When near-interfacial oxygen vacancy in the Al2O3/Al0.25Ga0.75N(0001) system (interface 2, Al0.25Ga0.75N (000-1) (N face)/amorphous Al2O3, d = 1.1 Å into the Al2O3, site bonded to 3 Al atoms) is calculated with TASK (remark: one site in one model; the glass itself may hold the carrier; the defect moves or rebonds away from this site; the same calculation in HSE06 missed its lab check), the thermodynamic charge transition level ε(0/-1) referenced to the Al0.25Ga0.75N valence band maximum is 3.61 eV.

We ran r2SCAN-D4//PBE0-D3(BJ) on the gas-phase reaction Zn(iPr)Cl → ZnHCl + propene (remark: not checked against measurements) and found that its HTS − H_reactants at 298 K, single step is 203.8 kJ mol⁻¹.

We ran HSE06 on r2SCAN+rVV10 geometries on antipolar orthorhombic (Pbca) ZrO2 with Ge on 6.25% of the cation sites (clamped to the polar phase's (001) plane at -1% biaxial strain, in its own lowest orientation, one quasi-random Zr30Ge2O64 cell) (remark: not checked against measurements) and found that its shift of the highest occupied level from its position in the polar Pca2_1 film, using anion alignment is 0.09 eV and its CBO with respect to the polar Pca21 film, aligned at the anions is -0.34 eV.

When the reaction MoO2Cl2 → MoO2Cl* + Cl* (dissociative adsorption) on bare GaN film surface, (10-10) orientation (A = 0.99 nm² per surface cell) is calculated with r2SCAN+rVV10 (remark: the saddle covers only a later part of the step; the saddle may be that of another motion), the Bader charge on the reacting Ga atom in the transition state is 1.68 e, the Bader charge on the reacting N atom in the transition state is -1.60 e, the Bader charge on the reacting Mo atom in the transition state is 2.47 e and the Bader charge on the reacting Cl atom in the transition state is -0.61 e.

When SiOH(ads) → OH(ads) + Si(ads) on the Mo(111) surface is calculated with optB88-vdW//rev-vdW-DF2 (remark: the same calculation in rev-vdW-DF2 missed its lab check), the activation energy (Ea) relative to the adsorbed reactant state is 0.24 eV.

When an F atom (bonded to Hf; F-Hf 1.88 Å; one of 3 alike) of intact adsorbed HfF4 on Cl-terminated Si(100)-(2×1) (one Cl per dimer atom) (areal coverage of 0.85 per square nanometer) is calculated with r2SCAN+rVV10 (remark: at best metastable, as a reacted form is lower), the z coordinate relative to the highest non-hydrogen atom of the slab without adsorbate is 2.5 angstrom.

When an extra Mg atom in hydrogenated amorphous silicon carbonitride (SiCN:H) with 39% H (Fermi level at mid-gap) is calculated with DD-PBE0 on r2SCAN geometries (remark: not checked against measurements; the glass is a bond-switching model; no lower charge was tried), the equilibrium charge state is 0.00 e.

When a regular C-C bond with added 2 H near the interface of SiO2 on the polar faces of 4H-SiC (model 4) (1.1 Å into the 4H-SiC from interface 1, the Si face, (0001), of 4H-SiC against SiO2) is calculated with r²SCAN (remark: one site in one model; shallow levels aren't counted; the defect moves or rebonds away from this site), the equilibrium defect charge for any Fermi-level position in the band gap of 4H-SiC is 0.00 e.

We ran r2SCAN+rVV10//rev-vdW-DF2 on N2H4* dissociation to NH2NH* + H* on F/Ir(111) with 7.8 F atoms/nm² (in-plane cell area 1.03 nm²) (remark: not checked against measurements) and found that its surface reaction energy ΔE, each adsorbate in its own cell is 0.62 eV.

When a single gas-phase pair of neutral Mg and Xe atoms (b = 0 trajectory on the lowest electronic state found, as a function of relative translational energy) is calculated with scalar-relativistic PBE0 (remark: not checked against measurements), the internuclear separation at closest approach for E = 1000 eV is 0.539 angstrom and the internuclear separation at closest approach for E = 3000 eV is 0.3604 angstrom.

When an O vacancy in amorphous Ga-Zn oxide (Ga:Zn = 1:2) (mean over samples) is calculated with HSE06 + transition-state theory with r2SCAN prefactors (remark: a learned potential made the glass; not checked against measurements), the log₁₀(D / cm² s⁻¹) in charge state +2 at 100 °C is -21.5, the log₁₀(D / cm² s⁻¹) in charge state +2 at 200 °C is -17.1, the log₁₀(D / cm² s⁻¹) in charge state +2 at 300 °C is -14.3 and the log₁₀(D / cm² s⁻¹) in charge state +2 at 400 °C is -12.3.

We ran r2SCAN on r2SCAN+rVV10 geometries on an O atom (bonded to H and C; donating an H bond to O) of intact adsorbed tBuCOOH on amorphous HfO2 with 6.7 OH groups/nm² (areal coverage of 0.84 per square nanometer) (remark: one small patch, and a learned potential made the glass; at best metastable, as a reacted form is lower) and found that its Q_Bader of O (ground state) is -1.24 e, its final-state partial charge on O from Bader analysis, including the charge of the core hole is -0.73 e and its screening electrons gained by the adsorbate with the core hole (Bader count, which overstates charge transfer) is 0.16.